First-principles data

Formula	Symmetry	Case	Functional	Remark	Result
orthorhombic ZrRh	Cmcm	-	DFT (PBEsol)	-	resistivity anisotropy ρ_max/ρ_min 3.89; phonon-limited electrical resistivity at room temperature in the lowest-resistivity direction 13.82 μΩ·cm; ρ(300 K) for 8 nm × 8 nm wire 21.6 μΩ·cm; electron momentum relaxation time at room temperature (Drude model) 15.8 fs; ħω_p (PBEsol) 3.87 eV; Ziman resistivity ρe-ph at T = 77 K 3.87 μΩ·cm
LiAlF4	C2221	-	r2SCAN meta-GGA	-	enthalpy of formation -3.63 eV atom⁻¹
BaIn3	Pm-3m	wavelength: 633, thickness: 10	PBE, from the optical spectrum	-	intraband plasma energy ħω_p 5.55 eV
K4ZnP2	R-3m	-	HSE06 hybrid DFT	-	calculated electronic band gap 1.69 eV
NaAl(SO4)2	R-3	-	r2SCAN meta-GGA	-	enthalpy of formation -1.99 eV atom⁻¹
cubic TiRuTe	F-43m	-	r2SCAN meta-GGA	-	static dielectric constant κ 29.3
trigonal ordered Na0.5Li0.5SiC2	P3m1	-	G0W0 with the Wannier-Mott model (from r²SCAN)	with the binding by the Wannier-Mott model	calculated optical gap E_opt from G_0W_0 plus the Bethe-Salpeter equation 2.69 eV
rhombohedral RbHTe	R3m	-	r²SCAN+rVV10	-	calculated direct gap Eg^dir 2.95 eV
rhombohedral perovskite cesium triiodogermanate	-	-	vdW-DF-cx	-	enthalpy of formation -0.86 eV atom⁻¹
alpha-sodium disulphide	-	-	Boltzmann equation in r²SCAN	-	mean phonon thermal conductivity at room temperature calculated with the r2SCAN functional 1.89 W/(m·K)
Sr(HF)2(HF2)F	P1	gap: G0W0, wavelength: 150, thickness: 500	an independent-particle absorption spectrum (r²SCAN, shifted to G0W0's gap)	-	calculated absorption onset offset E_onset − Eg 0.26 eV; n at 150 nm 1.38; 150 nm birefringence 0.054
K2Pb2Ge2O7	P-3	-	HSE06 hybrid DFT	-	calculated electronic band gap 4.13 eV
monoclinic CsAsS2	C2/m	-	HSE06 hybrid DFT	-	calculated electronic band gap 2.06 eV
rhombohedral KNi3HgS2	R-3m	-	r2SCAN meta-GGA	-	enthalpy of formation -0.52 eV atom⁻¹
hexagonal CaY2Ga6	P6/mmm	-	r2SCAN meta-GGA	-	total magnetic moment per atom 0.00 μ_B/atom
tetragonal K2HgSiS4	I-4	gap: HSE06, wavelength: 1064, thickness: 500	PBE with independent particles and HSE06's gap, at 1064 nm	-	refractive index n at 1064 nm (below the direct band gap) 2.23; Δn at 1064 nm (for hν < direct Eg) 0.146
LuYCd2	Fm-3m	-	phonons alone in r²SCAN, at 300 K	-	electron mean free path λ at room temperature (r2SCAN) 6.1 nm
tetragonal ThAsSe	P4/nmm	-	r2SCAN meta-GGA	-	V/N 24.4 Å3/atom
Pt3Sn2Se6	R3m	-	HSE06 with spin-orbit coupling	-	fraction of the CBM spin texture along a single axis (HSE06) 53 %; conduction-band-edge spin splitting calculated with HSE06 30 meV; HSE06 band gap including spin-orbit coupling 1.09 eV; valence-band-edge spin splitting calculated with HSE06 0.000 meV; linear spin-splitting coefficient at the conduction band minimum (HSE06) 0.54 eV Å; linear spin-splitting coefficient at the valence band maximum (HSE06) 0.01 eV Å
monoclinic Li4ScTaN4	P2/m	-	r2SCAN meta-GGA	-	ρ 5.44 g/cm³; energy relative to the most stable decomposition products 56 meV per atom; energy of cohesion 4.97 eV atom⁻¹
rhombohedral K3Cu3P2	R-3m	-	r²SCAN+rVV10	-	static dielectric constant κ 10.7
monoclinic potassium trichloride	P21	-	r²SCAN+rVV10	-	pressure coefficient of the mean refractive index 52.01 10⁻³ per GPa; maximum stress-optic coefficient 188.3 per TPa; max. AOFM for longitudinal acoustic waves 135.78 10⁻¹⁵ s³/kg; largest Brillouin scattering figure of merit n⁷p²/ρv 2710.8 10⁻⁹ m² s/kg
hexagonal Li3BaHg2	P6/mmm	-	r2SCAN meta-GGA	-	total magnetic moment per atom 0.00 μ_B/atom
KCuP3	Cmmm	-	r2SCAN meta-GGA	-	ρ 2.45 g/cm³; energy relative to the most stable decomposition products 152 meV per atom; energy of cohesion 3.22 eV atom⁻¹; DOS at the Fermi level 0.07 per eV per atom